AlGa7Ge4O20 (space group P2) by DFT-r2SCAN → median energy of the optical transitions 11.03 eV, energy of mixing from Ga2GeO5 and Al2GeO5 in the Pnnm structure 2.294 meV/atom